DFT results

r2SCAN+rVV10//rev-vdW-DF2 run on H2 adsorbed on H-precovered Ru(0001) with 13.8 H atoms per nm², 1.02 nm² cell (remark: the same calculation in rev-vdW-DF2 missed its lab check on clean surfaces) finished: ΔE_ads (negative for stable adsorption) = -0.39 eV
RPBE//rev-vdW-DF2 run on the reaction NO* → N* + O* on Ni/Si-terminated NiSi(111) finished: activation energy (E_a) relative to the adsorbed reactant state = 0.16 eV
r2SCAN+rVV10 run on freestanding Hf0.5Zr0.5O2 membrane with (112) faces and 8 cation layers, derived from the tetragonal P42/nmc polymorph, indexed on a 3.6 × 3.6 × 5.2 Å cell, Hf and Zr in alternate planes, at +3% biaxial strain, bare (remark: not checked against measurements; it may have no barrier to the lower form; only metastable; the k-mesh can miss a band edge) finished: ionisation energy (mean of both faces) = 6.38 eV, mean of the top- and bottom-surface EAs = 2.23 eV, calculated band gap (counting any surface states) = 4.15 eV
r2SCAN+rVV10 run on single W adatom on W(110) at −1.5% biaxial strain (remark: not checked against measurements) finished: lowest hopping diffusion barrier = 0.957 eV
r2SCAN+rVV10 run on amorphous AlN, reaction Al-N + HBr → Al-Br + H-N of one molecule with one Al-N bond, at one 1.9 Å bond picked as typical, with the attacked Al bonded to 4 N, and the leaving N to 4 Al at angles of 112°, 116° and 121° to the bond, in the product (remark: a learned potential made the glass; other bonds change too; the molecule falls apart with no barrier; the attacked bond doesn't fully break) finished: Al···N separation of the attacked centre and the leaving atom = 1.91 Å, Al–Br distance (attacked atom to the molecule's Br) = 2.76 Å, distance between the Br of the molecule and the transferred H = 2.24 Å, distance between the leaving N and the transferred H = 1.03 Å
ωB97M(2)//PBE0-D3(BJ) run on the gas-phase reaction [Nb(NH2)5]2 → 2 Nb(NH2)5 (remark: not checked against measurements) finished: Δ_dissH(298 K) = 132.1 kJ/mol
RPBE//rev-vdW-DF2 run on surface reaction cyclo[CH(O)CH2CH2CHCHCH](ads) → chd(ads) + O(ads) on Mo(110), chd: 1,3-cyclohexadiene (remark: not checked against measurements) finished: reaction energy for separately adsorbed reactants and products = -1.32 eV
LAK run on YPdIn (P-62m), r2SCAN structure finished: v_F (Fermi-surface average) = 4.90 ×10⁵ m/s
transition-state theory on optB88-vdW//r2SCAN+rVV10 run on methylated amorphous SiO2 with 2.8 Si-CH3/nm² and 1.4 OH/nm² (model of SiOCH), reaction O-H* + Ta(NtBu)(NMe2)3 → O-Ta(NtBu)(NMe2)2* + HNMe2 (Ta(NtBu)(NMe2)3 = (tert-butylimido)tris(dimethylamido)tantalum), 1.45 nm² cell, gas at 10 Pa (remark: r2SCAN+rVV10 missed its lab check on sticking probabilities; an upper limit; no saddle was found; one patch of a glass that a learned potential made; the slab may have a lower form) finished: log10 of the site-normalised net rate (s⁻¹) at 150 °C, parallel reactions not considered = 4.1, log10 of the site-normalised net rate (s⁻¹) at 250 °C, parallel reactions not considered = 4.1, log10 of the site-normalised net rate (s⁻¹) at 350 °C, parallel reactions not considered = 4.0, log10 of the site-normalised net rate (s⁻¹) at 450 °C, parallel reactions not considered = 4.0
ωB97M-V//ωB97X-D3(BJ) run on gas-phase dissociative ionization e⁻ + EtOH → C2H5⁺ + OH + 2 e⁻, parent molecule: ethanol finished: thermochemical threshold E_th(0 K) = 11.96 eV
RPBE//r2SCAN+rVV10 run on β-Si3N4(0001) with 6.0 F and 6.0 NH per nm², etch step (*N)2(*NH)SiF + H2O(g) → (*N)2SiF(OH)···*NH2 (H2O adding across the Si-N back bond (to *NH)), 1.50 nm² cell (remark: not checked against measurements) finished: ΔE_ads prior to reaction (< 0 when bound) = -0.05 eV, reaction energy from separated reactants to product = 1.23 eV
harmonic transition-state theory on optB88-vdW//rev-vdW-DF2 run on reaction Cu(hfac)2* → Cu(CF3C(O)CC(CF3)O)(hfac)* + H* on Al-terminated θ-CuAl2(001) precovered with 3.8 CH3 per nm², 1.83 nm² cell, hfac: hexafluoroacetylacetonate (remark: the same calculation in rev-vdW-DF2 missed its lab check on clean surfaces' barriers; the surface itself rearranges; it may split as it lands; the search may have missed a lower arrangement of the layer; may be too fast, as any rise to the separated fragments isn't counted) finished: log10 k_f(200 °C) in s⁻¹ = -10.6, log10 k_f(300 °C) in s⁻¹ = -6.4, log10 k_f(400 °C) in s⁻¹ = -3.5
transition-state theory on optB88-vdW//r2SCAN+rVV10 run on clean (001) surface of C54-type TiSi2, MoCl5 adsorbed on a full inhibitor layer of trimethoxy(propyl)silane (bound by Si(nPr)(OMe)3 → SiC5H13O2* + CH3O*; 1.3 per nm²), 1.57 nm² cell (remark: not checked against measurements; the inhibitors move aside, over an unknown barrier; the slab has a lower form; with estimated vibrations) finished: k_B T² d ln k_des/dT for molecular desorption at 400 °C = 4.96 eV, log10[k_des,mol (s⁻¹)] at 250 °C = -28.4, log10[k_des,mol (s⁻¹)] at 400 °C = -17.7, log10[k_des,mol (s⁻¹)] at 550 °C = -11.0
r2SCAN meta-GGA run on Au (Fm-3m), in shear on (111) along [11-2], other stresses relaxed finished: strain normal to the shear plane at 17.5% shear strain = 2.4 %
optB86b-vdW on r2SCAN geometries run on TiB2 (P6/mmm), Ru dissolved, rich limits set by the pure elements or spontaneous vacancies, ignoring other compounds (remark: the same calculation in r2SCAN missed its lab check; may not be converged with the cell's size; this route is in doubt) finished: Ti-rich equilibrium activation enthalpy of diffusion via V_Ti, with its most stable site as the zero of energy = 10.20 eV, equilibrium E_a for Ti-vacancy-assisted diffusion from the ground-state site, B-rich = 6.91 eV
PBEsol with a finer k-mesh on r2SCAN+rVV10 geometries run on shorted MIM structure with ruthenium-terminated RuAl(001) plates and a (001)-oriented P4mm PbTiO3 insulator, 17 cation planes thick, ending in PbO, CsCl-type RuAl strained to fit the film, abrupt single-domain model (remark: the same calculation in HSE06 missed its lab check; the electrode is strained by up to 8.0%) finished: φ_Bn at the interface where P points from the electrode into the film = 0.31 eV, electron injection barrier at the electrode to which the polarization points = 0.46 eV, Φ_p (P pointing away from the interface) = 1.40 eV, hole Schottky barrier height with polarization pointing toward the interface = 1.25 eV
HSE06 hybrid DFT run on monoclinic HfO2 (P21/c), interstitial H, in its lowest form at each charge (remark: it may have changed its form; not checked against measurements) finished: thermodynamic transition level ε(+1/-1) relative to the valence band maximum under -2% biaxial strain in the (001) plane = 4.104 eV
r2SCAN meta-GGA run on Si-I, point defect Sc_Si, in its lowest form at each charge finished: (−/0) charge transition level above the VBM = 0.19 eV, pressure coefficient of the (0/-1) charge transition level with respect to the valence band edge = 12 meV/GPa, rate of change with pressure of E_C − E_T for the (0/-1) level = -29 meV/GPa
PBEsol (partly with r2SCAN force constants) + T-matrix and Boltzmann transport run on C (Fd-3m), point defect K_C, charge +1, 2 unpaired electrons, no free-carrier scattering (remark: the same calculation in r2SCAN missed its lab check on dopants that give free carriers; leaves out scattering by the defect's spin or reorientation; rough, as it's largely extrapolated to long waves; from a small supercell, whose images affect the defect strongly; rough, as it relaxed to another structure than r2SCAN's; that move may be an artifact of one k-point; rough, as its distortion may be an artifact of one k-point) finished: 300 K lattice thermal conductivity at a defect density of 1E21 cm-3 = 159 W m-1 K-1
r2SCAN meta-GGA run on amorphous phase of In-Ga-Zn-O with 1:3:2 cation stoichiometry, In atom (neighbours O at 2.08, 2.13, 2.18, 2.20 and 2.22 Å; nearest metal Zn at 3.04 Å; 3.1 Å from the defect) at interstitial H (charge 0; as H on metal; nearest metals In at 2.2 Å, Ga at 2.7 Å, Ga at 2.9 Å, Zn at 3.0 Å and Zn at 3.0 Å) (remark: a learned potential made the glass; this method's Ga and In couplings were 30 to 70% too small in two measured radicals; the isotropic part lacks core polarization; this form is never the stable one in HSE06) finished: ¹¹⁵In isotropic hyperfine coupling constant = -22.9 MHz, smallest-magnitude principal value of the ¹¹⁵In hyperfine tensor = -22.5 MHz, principal ¹¹⁵In hyperfine coupling constant of intermediate magnitude = -22.8 MHz, ¹¹⁵In hyperfine interaction along the principal axis of strongest coupling = -23.5 MHz
optB88-vdW//rev-vdW-DF2 run on overlayer of Br atoms on TiSi(210) (Si termination, b < c < a), 0.97 nm² cell (remark: not checked against measurements; at best metastable in rev-vdW-DF2; lies above a mixture of thinner and denser layers in rev-vdW-DF2) finished: average formation energy per adsorbate at a coverage of 11.3 nm⁻², relative to gas-phase Br2 = -1.07 eV
HSE06 on r2SCAN geometries run on a-InGaZnO4, In atom (neighbours O at 2.03, 2.08, 2.09, 2.25 and 2.49 Å; nearest metal Ga at 3.23 Å; 4.23 Å from the defect) at an O vacancy (charge +1; the missing O was bonded to 1 In, 2 Ga and 1 Zn; nearest metals Ga at 1.8 Å, Zn at 2.1 Å, In at 2.3 Å, Ga at 2.3 Å and Ga at 3.4 Å) (remark: not checked against measurements; a learned potential made the glass; it may ionize in a larger cell; this method's Ga and In couplings were 30 to 70% too small in two measured radicals; the isotropic part lacks core polarization; this form is never the stable one in HSE06) finished: ¹¹⁵In isotropic hyperfine coupling constant = 249 MHz, smallest-magnitude principal value of the ¹¹⁵In hyperfine tensor = 244 MHz, principal ¹¹⁵In hyperfine coupling constant of intermediate magnitude = 245 MHz, ¹¹⁵In hyperfine interaction along the principal axis of strongest coupling = 257 MHz
r2SCAN meta-GGA run on wurtzite GaN (P63mc), N_i–N_i pair, in its lowest form at each charge (remark: not checked against measurements) finished: relaxation volume ΔV_rel of the 0 charge state = 19.5 Å³, dE_f/dε for biaxial strain in the (001) plane, tension positive, q = 0 = -327 meV/%, minimum ∂E_form/∂ε over orientations, uniaxial tension along [100] with lateral relaxation, charge state 0 = -174 meV/%, dE_f/dε for uniaxial stress ∥ [100] (ε > 0 in tension, q = 0, max. over orientations) = -16 meV/%
harmonic transition-state theory on rev-vdW-DF2 run on SiF2CH3* ⟶ SiFCH3* + F* at the Ni-terminated (100) facet of δ-phase Ni2Si (lattice constants b < a < c) (remark: this method missed its lab check on barriers) finished: log10 k_f(200 °C) in s⁻¹ = 3.9, log10 k_f(300 °C) in s⁻¹ = 5.5, log10 k_f(400 °C) in s⁻¹ = 6.6, log10(k_rev/s⁻¹) at 300 °C, per site at unit coverages = 10.6
r2SCAN+rVV10 run on Ir cluster with 3 atoms on Ir(111), lowest flat-lying form finished: minimum Ir–Ir distance within the cluster = 2.46 Å, nearest-neighbour distance to surface Ir = 2.44 Å, Q_Bader of the cluster = -0.21 e, Σm_Hirshfeld over the cluster atoms (spin only) = 0.0 μB, cluster adhesion energy referenced to the unrelaxed gas-phase cluster in its supported shape (positive means bound) = 11.32 eV
transition-state theory with Eckart tunneling on PW6B95-D3(BJ)//ωB97X-D3(BJ) run on the gas-phase ligand exchange WH2Cp2 + Al(CH3)3 → WH2(CH3)Cp + Al(CH3)2Cp (remark: not checked against measurements; part of the path wasn't followed, so the barrier may be higher) finished: log10 k_HPL at 100 °C (k in cm³/molecule/s) = -38.4, log10 k_HPL at 200 °C (k in cm³/molecule/s) = -32.2, log10 k_HPL at 300 °C (k in cm³/molecule/s) = -29.2, log10 k_HPL at 400 °C (k in cm³/molecule/s) = -27.2
r2SCAN+rVV10 run on isolated Ag atom on defective free-standing ML 1H-WS2 (one V_S, upper S sublayer), where it lands from below finished: Ag Bader charge = 0.46 e, Hirshfeld atomic spin moment, Ag = 0.16 μB, total magnetization = 1 μB, d_min(Ag–S) = 2.62 Å, d_min(Ag–W) = 3.41 Å
B3LYP-D4/C-PCM run on the first transition state in the aqueous cleavage of the Si-C bond of Si(OH)3-CH(SiH3)2 (a cluster model of SiC or SiCO) by OH⁻, 3 further explicit waters, etchant at 1 mol/L, associative path; at this point: Si-O forms finished: length of the Si–C bond to the leaving group = 1.872 Å, magnitude of the unstable-mode frequency = 171 cm-1, interatomic distance r(Si-O) for the developing bond = 2.419 Å, angle θ between the incipient bond and the bond to the leaving group (LG) = 84 deg
RPBE//rev-vdW-DF2 run on reaction RuCp2(g) + [AlH(CH3)2]3(g) → RuAl(s) + 2 Al(CH3)3(g) + 2 CpH(g) + 1/2 H2(g) (remark: this method missed its lab check, putting depositions too far uphill) finished: electronic energy of reaction = -0.37 eV, Gibbs free energy change at 200 °C for gaseous reactants and products each at 1 bar = -2.33 eV, Gibbs free energy change at 300 °C for gaseous reactants and products each at 1 bar = -2.73 eV, Gibbs free energy change at 400 °C for gaseous reactants and products each at 1 bar = -3.12 eV
PBE0-D3(BJ)//ωB97X-D3(BJ) run on gas-phase dissociation In(O)Me → InMe + O (remark: not checked against measurements) finished: BDE(0 K) = 3.29 eV
r2SCAN meta-GGA run on theta-Al2O3 (C2/m), point defect Mg_i, in the lowest form on its migration path (remark: a rival form or path lies close; not checked against measurements) finished: lowest principal value of the elastic dipole tensor for q = +2, E_F = E_VBM (positive = expansive) = 5.3 eV, intermediate principal value of the force dipole tensor (elastic dipole, positive for dilation of the crystal) in the +2 charge state, E_F at the valence band top = 15.1 eV, largest principal value of the elastic dipole tensor in charge state +2 with the Fermi level at the VBM (positive for lattice expansion) = 23.2 eV
ωB97M(2)//PBE0-D3(BJ) run on gas-phase reaction GeCl3(OEt) → GeCl3(OH) + C2H4 (remark: not checked against measurements) finished: ΔH_rxn at 298 K = 65.0 kJ/mol